Computed values

crystal & system & method & remark & IP [eV] \\
\hline
In5GaSe6 & atomically thin sheet & r2SCAN+rVV10 & doubtful & 6.2 \\
Bi2InSbTe6 & atomically thin sheet, biaxial strain ε∥ = +0.5% & DFT (PBE) & doubtful & 5.2 \\
Ga2SeS & sheet, +0.5% biaxial strain in its plane & r2SCAN meta-GGA & doubtful & 6.3 \\
GeSe & atomically thin sheet, uniaxial strain of +1.5% parallel to the shortest primitive vector & DFT-LDA & - & 4.5 \\
Pb2SSe & atomically thin sheet & HSE06 hybrid DFT & doubtful & 4.7 \\
Ga3TeSeS & atomically thin sheet & DFT (PBEsol) & - & 5.6 \\
In3GaSe3S & atomically thin sheet & DFT-LDA & - & 6.2 \\
InGaSSe & atomically thin sheet, uniaxial strain of +1% parallel to the shortest primitive vector & PBEsol+D3(BJ) & doubtful & 5.7 \\
Zr2SnPtS8 & sheet & DFT (PBE) & - & 6.4 \\
ZrSn3S8 & atomically thin sheet & WC & - & 6.8 \\
MgCl2 & atomically thin sheet & r2SCAN meta-GGA & - & 8.6 \\
Ge2PBr & atomically thin sheet & r2SCAN meta-GGA & - & 5.7 \\
V2Se3Te & sheet, +1.2% biaxial strain in its plane & DFT (PBE) & doubtful & 5.2 \\
WCrO6 & atomically thin sheet & r2SCAN+rVV10 & doubtful & 8.1 \\
BiSbSe2Te & atomically thin sheet & DFT (PBEsol) & - & 5.6 \\
Bi2Al2As3I3 & atomically thin sheet, with the lattice vectors of Bi2Al2As3Br3 & optB88-vdW & doubtful & 5.2 \\
TiZr2S6 & atomically thin sheet, εyy = +2.4%, other strain components zero, y in-plane and ⊥ shortest lattice vector & DFT (PBE) & - & 6.2 \\
ZrS2 & sheet & HSE06@PBE & - & 7.5 \\
Cr2IBr5 & sheet, -2% biaxial strain in its plane & r2SCAN+rVV10 & doubtful & 6.6 \\
BiInSe3 & sheet, +1.5% biaxial strain in its plane & DFT (PBEsol) & doubtful & 5.8 \\
HfSSe & sheet & DFT (PBEsol) & - & 5.7 \\
Al2SeS & sheet & HSE06@PBE & doubtful & 6.5 \\
NiBr2 & atomically thin sheet & PBEsol+U & - & 6.6 \\
GeSb2Te4 & sheet, +3% biaxial strain in its plane & DFT (PBE) & doubtful & 5.3 \\